Simulation summary

Formula  Symmetry  Case  Theory  Remark  Result
hydroxyl-terminated α-Al$_2$O$_3$(0001) (15.3 μ-OH/nm²)  -  band of the Al-O stretch of OH bonded to two Al and Ru (one mode per cell) at the reacting site after the step O-H* + RuCp2 → O-Ru(C5H5)* + CpH, in-plane cell area of 1.4 nm²  DFT (PBEsol)  the product may have lower forms  mean internuclear distance r of the bonds taking part in the stretch 1.844 angstrom
a-In–Ga–Zn–O with cation ratio In:Ga:Zn = 5:1:6  -  Zn atom (bonded to 4 O; 3.09 Å from the defect) at an O vacancy with one H 2.7 Å away (charge -1; as H on metal; the missing O was bonded to 1 In and 3 Zn; the metals nearest to the vacant site are Zn at 1.6 Å, Zn at 1.8 Å, In at 2.0 Å, Zn at 2.2 Å and Zn at 3.1 Å)  r2SCAN meta-GGA  not checked against measurements; a learned potential made the glass; it may ionize in a larger cell; metals trap two of the electrons, and in HSE06 such forms are almost never as stable as charge +1; without the cell's charged background, about 0.2 eV higher per unit of positive charge; with the core hole its sign may differ  initial-state Zn 1s binding energy relative to the average for zinc in the defect-free film -0.20 eV; ΔE$_B$(Zn 1s, initial state) with respect to the same site in the defect-free cell -0.09 eV
α-cristobalite SiO2(101) with 4.9 single silanols per nm², then modified (added HF: 4.9 per nm²)  -  recoil ejection of F from the surface, kick along the outward normal to the F atom, which has no covalent bonds to the surface and lies 1.97 Å below the highest atom, 1.63 nm² cell at 0 K  RPBE on r²SCAN geometries  not checked against measurements; it's an ion on the surface but leaves neutral, so this includes moving an electron  energy cost of removing a neutral fluorine atom with all atomic positions fixed 6.69 eV
Si dangling bond (backed by two Si and one O) near the interface of SiO2 on Si(001) under 1.5% biaxial compression  -  0.7 Å into the Si from interface 2, total charge 0, reaction: Si• + H2 → Si-H + H  r2SCAN meta-GGA  one path at one site in one model; the released atom ends up bonded, not free; the same calculation in HSE06 missed its lab check  IS energy referenced to the separated reactants, neutral dangling bond and gas-phase H$_2$ 0.55 eV; apparent reaction barrier measured from the isolated neutral dangling bond and gaseous H$_2$ 0.94 eV; formation energy of the final state from the neutral dangling bond and gas-phase H$_2$ 0.53 eV
the first intermediate in the aqueous oxidation of the Ge-Si bond of GeH(OH)2-SiH3 (a cluster model of SiGe) by H2O2 with HCl  -  3 further explicit waters, etchant at 1 mol/L, its parts already together, multistep oxidation; at this point: with the bond whole  B3LYP-D4/C-PCM  -  Ge(central)–Si(leaving) bond length 2.807 angstrom
chlorinated rutile TiO2(110), with 2.6 terminal Cl and 2.6 bridging Cl per nm²  -  O atom (bonded to Ru; one of 2 alike) of intact adsorbed RuO4, surface concentration Γ = 0.87 nm⁻²  HSE06 ΔSCF on r²SCAN+rVV10 geometries  its lab check passed, but had no case like this; less sure, as electrons probably drifted into a level that the hole pulls down  O 1s core ionization energy (relative to the vacuum level of the surface with no adsorbate, calibrated using one experimental peak) 538.42 eV; ΔE$_B$(O 1s) relative to the substrate line 1.75 eV
cubic Y2O3  Ia-3  Ge on Y's site next to Hf on Y's site, charge 0, on the Y site with 6 O at 2.28 Å and the Y site with 6 O at 2.25 to 2.33 Å, atom: Ge with 3 O at 2.00 to 2.05 Å, part of the defect  PBEsol ΔSCF on r²SCAN geometries  such values missed their lab check  Ge 2p binding energy minus that of germanium substituting for yttrium in charge state +1 -1.43 eV
Si diffusion along the (11-24)[1-100] symmetric tilt grain boundary in hcp Ru  -  -  r2SCAN meta-GGA  this method missed its lab check  ΔE$_{sub}$ of Si relative to the most stable Si state there 0.07 eV; energy of the Si–vacancy complex on Ru sites above the most stable Si configuration there 1.43 eV; relative energy of the Si interstitial or interstitialcy, referenced to the most stable Si state there 0.00 eV
gallium arsenide  F$\bar{4}$3m  beryllium interstitial at the As-core 30-degree Shockley partial, Burgers vector 1/6⟨112⟩, line along ⟨110⟩, glide plane (111), core structure: glide set, with its core atoms paired along the line, one defect per 16.0 Å of line  r2SCAN meta-GGA  this method missed its lab check in Si  binding energy to the dislocation (positive = attractive) at a Fermi level 0.1 eV above the VBM 1.21 eV; binding energy to the dislocation (positive = attractive) at a Fermi level 0.65 eV above the VBM 2.12 eV
isolated Mg atom adsorbed on a bare, distorted cubic TaN(100) slab  -  -  RPBE  the same calculation in r2SCAN+rVV10 missed its lab check on metal adatoms; a soft, vacancy-free slab, unlike the real crystal  atomic adsorption energy with respect to the isolated atom (negative means binding) -0.704 eV
non-crystalline InGaZnO$_4$ formed by cooling at 3 kelvin per picosecond  -  O atom (bonded to 1 In, 1 Ga and 1 Zn; to 1 In, 1 Ga and 2 Zn without the defect; 3.72 Å from the defect) at an O vacancy (charge +2; the missing O was bonded to 1 In, 1 Ga and 1 Zn; nearest metals In at 2.1 Å, Ga at 2.4 Å, Zn at 2.7 Å, Ga at 3.6 Å and Ga at 3.7 Å)  LAK on r²SCAN geometries  such values missed their lab check; a learned potential made the glass; includes a lasting rearrangement of the glass  oxygen-17 quadrupolar coupling C_Q 3.93 MHz
gaseous BCl3(NCMe)  -  name: (acetonitrile)trichloroboron  binary-encounter-Bethe (BEB) theory on G0W0 levels//ωB97X-D3(BJ)  this method missed its lab check  peak electron-impact total ionization cross section (TICS) 19.1 Å²
SiH3CH3 adsorbed on Si-terminated MnP-type RhSi(011) (axes b < a < c) precovered with 8.8 CH3 per nm²  -  1.58 nm² cell  rev-vdW-DF2  this method missed its lab check on clean surfaces; the layer rearranges into a lower form than its reference; the search may have missed a lower arrangement of the layer  chemisorption or physisorption energy (negative if bound) -0.24 eV
monoclinic zirconia  -  As$_\text{Zr}$, total magnetization (μB): 0 for q = +1, 1 for q = 0  HISS  one charge is never the lowest (negative U); such values missed their lab check  vertical emission energy for radiative capture of an electron by the defect in charge state +1 0.27 eV; E$_{abs}$ for electron photoemission to the conduction band from q = 0 (vertical) 5.03 eV
amorphous indium-gallium oxide (1:2 In:Ga)  -  O atom (bonded to 1 In and 2 Ga; 2.79 Å from the defect) at an O vacancy (charge +2; the missing O was bonded to 3 Ga; nearest metals Ga at 2.0 Å, Ga at 2.1 Å, Ga at 2.2 Å, In at 3.2 Å and Ga at 3.7 Å)  HSE06 on r²SCAN geometries  such values missed their lab check; a learned potential made the glass; includes a lasting rearrangement of the glass  oxygen-17 quadrupolar coupling C_Q 4.62 MHz
amorphous indium-zinc oxide (5:1 In:Zn)  -  O atom (bonded to 3 In and 1 Zn at 1.89 to 2.23 Å), sample 5, generated by quenching, no defect introduced  r²SCAN with semicore states  such values missed their lab check; a learned potential made the glass  oxygen-17 quadrupolar coupling C_Q -1.86 MHz
Zr_Si in Ti$_5$Si$_3$(0001) (Si/Ti-terminated, site depth 5.1 Å)  -  -  r²SCAN+rVV10 on rescaled rev-vdW-DF2 geometries  the same calculation in rev-vdW-DF2 missed its lab check on pure metals; the slab may have a lower magnetic state  ΔE$_{sub}$ (Zr from Zr(s), Si to Si(s)) 4.18 eV
reaction SiH3CH3* → CH3* + SiH3* on Ru/Si-terminated CsCl-type RuSi(110) precovered with 7.2 Cl per nm²  -  in-plane cell area 0.97 nm²  harmonic transition-state theory on RPBE//rev-vdW-DF2  the barrier may be too high, as the path starts above the reactants' lowest state; the surface itself rearranges; the layer rearranges into a higher form than its reference, and a lower one may exist  log10 of the probability of reaction per impinging gas molecule at 300 °C, provided the layer does not block it -22.4
gallium phosphide  F$\bar{4}$3m  Si_Ga at the P-core Lomer edge dislocation, Burgers vector 1/2⟨110⟩, line along ⟨110⟩, glide plane (001), core structure: 5/7 ring, one defect per 15.4 Å of line  dielectric-dependent r²SCAN hybrid on r²SCAN geometries  the same calculation in r2SCAN missed its lab check in Si; includes the potential of a charged line, which depends on the cell; the crystal between the cell's cores is strongly sheared  dislocation binding energy of the defect with charge +1, positive if attractive 0.28 eV
m-hafnium oxide  -  nearest-neighbor F$_\text{O}$–In$_\text{Hf}$ pair, charge +1, spin 1/2, on the O site with 3 Hf at a mean 2.08 Å, about C1 symmetry, nucleus: O with 3 Hf at 2.04 to 2.16 Å, 2.69 Å from the atom with the most spin  r²SCAN on HSE06 geometries  -  ¹⁷O nuclear quadrupole coupling e²Qq/h -1.90 MHz; net spin within the atom's Voronoi cell 0.108 electrons
a-Na$_2$Si$_2$O$_5$  -  reaction Si-O + HF → Si-F + H-O of one molecule with one Si-O bond, one representative site, d(Si–O) = 1.67 Å, ∠Si–O–Si = 128°, attacked Si bound to 4 O, leaving O to 2 Si  r²SCAN+rVV10  this method missed its lab check on reaction energies; a learned potential made the glass; other bonds change too; the search is unsure in glasses with a metal  ΔE$_r$ with respect to the isolated gas molecule and the empty glass host (exothermic if < 0) -0.43 eV
clean (110) surface of InP  -  O atom (bonded to P and In of the surface) of reacted RuO4 (split into O3Ru (on In and P) and O (on In and P)), surface concentration Γ = 0.68 nm⁻²  r²SCAN+rVV10  other products may be lower  O(adsorbate)-P(surface) bond distance 1.52 angstrom; O(adsorbate)-In(surface) bond distance 2.12 angstrom; height above the topmost non-hydrogen atom of the adsorbate-free surface 0.6 angstrom
gas-phase ligand-exchange reaction SiHCl$_2$CH$_2$CH$_3$ + Zn(C$_2$H$_5$)$_2$ → SiCl$_2$(CH$_2$CH$_3$)$_2$ + ZnH(C$_2$H$_5$)  -  -  transition-state theory with Eckart tunneling on PW6B95-D3(BJ)//ωB97X-D3(BJ)  not checked against measurements  log10 of the high-pressure-limit rate constant (cm³ molecule⁻¹ s⁻¹) at 100 °C -31.2; log10 of the high-pressure-limit rate constant (cm³ molecule⁻¹ s⁻¹) at 200 °C -28.1; log10 of the high-pressure-limit rate constant (cm³ molecule⁻¹ s⁻¹) at 300 °C -26.0; log10 of the high-pressure-limit rate constant (cm³ molecule⁻¹ s⁻¹) at 400 °C -24.6
one Zr atom on free-standing monolayer 1H-MoSe2 with one Mo vacancy  -  at the transition state for passing through  r²SCAN+rVV10  -  out-of-plane distance from the centre plane of the sheet 2.38 angstrom; Bader effective charge of Zr, positive for electron loss 1.77 e; Hirshfeld spin population of Zr, N↑ − N↓ 0.12 μB; total spin magnetic moment 2 μB; shortest Zr-Se distance 2.44 angstrom; deformation energy of the sheet 1.11 eV
NiAl  Pm-3m  adsorbed atomic N on the (110) surface, unreconstructed, with the step along [1-11], on the vicinal (5 4 -1) surface with terraces 10.5 Å wide, one N per 9.9 Å of step, with N in the terrace's middle, bonded to 2 Al of the terrace and 2 Ni of the terrace  r²SCAN+rVV10 on rescaled PBEsol geometries  not checked against measurements  E − E(most stable terrace site) 0.07 eV
tantalum carbide  Fm$\bar{3}$m  unsupported Ø 0.61 nm nanowire with [111] axial orientation, made, 20 atoms/cell, cell formula Ta$_{10}$C$_{10}$, 300 K, I ∥ wire axis  RPBE on rescaled r²SCAN geometries  not checked against measurements  ballistic conductance G$_b$ with E$_F$ shifted by -0.2 eV 0.874 G₀; ballistic conductance G$_b$ with E$_F$ shifted by -0.1 eV 1.18 G₀; ballistic conductance G$_b$ with E$_F$ shifted by +0.1 eV 0.951 G₀; ballistic conductance G$_b$ with E$_F$ shifted by +0.2 eV 1.64 G₀
reaction IrF2* + H* → IrF* + HF* on Si-terminated IrSi(011) (axes b < a < c) precovered with 10.2 F per nm²  -  in-plane cell area 1.57 nm²  harmonic transition-state theory on RPBE//rev-vdW-DF2  the surface itself rearranges; the layer rearranges into a lower form than its reference; an adsorbed state may be short-lived; the layer has a lower arrangement that the search missed; the search may have missed a lower arrangement of the layer; may include a further rebuilding of the surface  log10 of the forward rate constant in site⁻¹ s⁻¹ at 200 °C and unit coverages 5.8; log10 of the forward rate constant in site⁻¹ s⁻¹ at 300 °C and unit coverages 7.1; log10 of the forward rate constant in site⁻¹ s⁻¹ at 400 °C and unit coverages 8.0
amorphous indium-zinc oxide (2:1 In:Zn)  -  Zn atom (neighbours O at 1.89, 2.06 and 2.08 Å; H at 1.74 Å; nearest metal Zn at 2.94 Å; 1.74 Å from the defect) at an O vacancy holding two H (charge +2; as one H on metal and a hydroxyl; the missing O was bonded to 1 In and 2 Zn; nearest metals Zn at 1.7 Å, In at 2.1 Å, Zn at 2.5 Å, In at 3.4 Å and In at 3.5 Å)  LAK ΔSCF on r²SCAN geometries  not checked against measurements; a learned potential made the glass; without the cell's charged background, about 0.2 eV higher per unit of positive charge  ΔBE(Zn 2p) relative to the Zn mean in the defect-free film 0.84 eV
bixbyite indium oxide  -  Br$_\text{O}$, total magnetization (μB): 1 for q = +2, 0 for q = +1  HSE06 hybrid DFT  the host itself traps this carrier about as well  (2+/+) thermodynamic transition level above the valence band edge 0.37 eV; (2+/+) thermodynamic transition level below the conduction band edge 2.23 eV
Si$_{28}$B$_6$P$_4$O$_{75}$ glass (a borophosphosilicate with Si, B and P in the atomic proportions 14:3:2)  -  reaction P-O + H2S → P-SH + H-O of one molecule with one P-O bond, one typical scissile bond of 1.57 Å, first coordination shell of the attacked P: 4 O, of the leaving O: 1 P and 1 Si subtending 123°  r²SCAN+rVV10  the glass is a bond-switching model  ZPE correction to the energy of the reactant complex (relative to the isolated molecule and pristine glass) 0.06 eV; zero-point energy correction to the transition-state energy relative to the free gas and the empty glass 0.00 eV; ΔE$_{ZPE}$ for the reaction (starting from the free gas and the empty glass) 0.15 eV
Ge(GeH$_3$)$_3$-GeH$_3$ germanium cluster model with its Ge-Ge bond oxidized by H$_2$O$_2$ and NH$_3$ in aqueous solution  -  one-step oxidation mechanism, with 3 additional explicit waters, etchant as a preformed complex at 1 M  ωB97M-V/C-PCM//B3LYP-D4  this method missed its lab check  complexation free energy at 25 °C (reactant complex minus separated reactants) 44.8 kJ/mol; G$_{rel}$ of the product complex (25 °C, reference: infinitely separated reactants) -289.7 kJ/mol
SiH2Cl2 adsorbed on diamond(111), with one H on each top C atom  -  coverage 1.14 per nm², intact  r²SCAN+rVV10  -  shortest non-bonded adsorbate Cl to surface H distance 2.96 angstrom; largest change in Si-Cl bond length on adsorption 0.003 angstrom; largest change in Si-H bond length on adsorption 0.001 angstrom